| compound | symmetry | case | experiment | theory | remark | result |
|---|---|---|---|---|---|---|
| TiSiC2 | Pmc2_1 | (010) facet, t_film = 11.9 Å | - | SCAN | doubtful: it includes the strain energy of another functional's geometry | surface energy 2.3 J/m² |
| LiSn2BiSe4 | P2/m | neutral point defect Li(Bi), pure-element reservoirs, 32-atom supercell | - | rev-vdW-DF2 | doubtful: it includes the strain energy of another functional's geometry | formation energy -0.9 eV |
| HfZr2PtAu2Al3 | Amm2 | point defect Ni(Au), 1 out of 8 | - | r2SCAN | - | substitution energy 0.3 eV |
| Sc3NiAl5 | P31m | neutral point defect V(Al) (9-fold site), pure-element reservoirs, 27-atom supercell | - | PBEsol | - | formation energy 1.7 eV |
| 1T-HfS2 | P-3m1 | Gd substituting for Hf, 1 in 9 | undoped HfS2 (P-3m1): band gap = 2.0 eV (indirect) | HSE06+D3(BJ) | - | computed widest gap near the Fermi level 1.370 eV; computed gap between filled and empty levels 0.000 eV |
| Rb2CdSn | Cmcm | neutral point defect V(Cd), pure-element reservoirs, 32-atom supercell | - | r2SCAN+D3(BJ) | doubtful: it includes the strain energy of another functional's geometry | formation energy 1.5 eV |
| PtSeO3 | P2_1/m | - | - | rev-vdW-DF2 | - | mean electron effective mass 1.44 electron masses |
| Cs2TcBr6 | Fm-3m | (110) facet, t_film = 14.8 Å | - | PBEsol | - | density of states within about 0.2 eV of the Fermi level 1.448 states/eV per atom |
| MgCoZn12 | C2/m | (100) facet, t_film = 10.4 Å | - | r2SCAN | - | mean distance to the nearest neighbour 2.541 Å; distance between the film's outermost nuclei 9.257 Å; shortest distance between two atoms 2.468 Å |
| SnGeS2Se2 | P2_1/m | point defect Ga(Sn), 1 out of 4 | - | vdW-DF2 | doubtful: it includes the strain energy of another functional's geometry | substitution energy 0.3 eV |
| Au7Ag2In2 | C2/m | neutral point defect Ag(Au) (10-fold site), pure-element reservoirs, 33-atom supercell | - | PET-OMat-S (machine-learned potential) | - | formation energy 0.2 eV |
| ZrTi4Co | P4/mmm | - | - | PBEsol | - | net magnetic moment 0.0 μB per atom |
| KNaTl2O2 | Cm | (010) facet, t_film = 3.5 Å | - | WC | - | ionization potential 3.1 eV |
| Hf7ZrSi8 | Cm | - | - | PET-MAD-S 1.6 (machine-learned potential) | - | transverse speed of sound in a polycrystal 3.070 km/s; elastic Debye temperature 393.7 K |
| Pt2Pd2Ni5 | C2/m | - | - | HISS | - | net magnetic moment 0.7 μB per atom |
| Fe2Pt9Zn | P4/mmm | neutral point defect V(Pt) (site 1 of 4), supercell of 48 atoms | - | r2SCAN+rVV10 | - | density of states within about 0.4 eV of the Fermi level 0.678 states/eV per atom; spin polarisation near the Fermi level -5.93 %; net spin moment of the cell 37.46 μB; largest spin moment on one atom 3.581 μB |
| Ni3AuInBi | P3m1 | (11-20) facet, t_film = 6.6 Å | - | HSE06 | - | work function 4.5 eV |
| GeSi3 | P-4m2 | point defect Co(Si) (site 3 of 4), 1 out of 24 | - | PBEsol | doubtful: the moment doesn't fit the electron count, so bands are partly filled on this k-mesh | net spin moment of the cell 0.808 μB; largest spin moment on one atom 0.399 μB |
| fcc rhodium | - | point defect Zn(Rh), 1 out of 27 | - | r2SCAN | - | density of states within about 0.4 eV of the Fermi level 1.361 states/eV per atom |
| YTi2Ir2 | I4/mmm | (100) facet, t_film = 4.2 Å | - | PBEsol | - | surface energy 1.8 J/m² |
| Li3LaAt6 | C2 | neutral point defect V(Li) (site 1 of 3), pure-element reservoirs, 30-atom supercell | - | HSE06 | doubtful: it includes the strain energy of another functional's geometry | formation energy 3.5 eV |
| RbMgCrBr6 | P312 | (11-20) surface, 10.0 Å film | - | r2SCAN+rVV10 | - | ionization potential 6.9 eV |
| RhCo2Al4 | R-3m | (11-20) facet, t_film = 10.2 Å | - | HSE06 | - | computed band gap 0.0 eV |
| stannite Cu2ZnGeS4 | I-42m | Cl substituting for S, 5% Cl | - | r2SCAN+rVV10 | - | net spin moment of the cell 1 μB; largest spin moment on one atom 0.195 μB |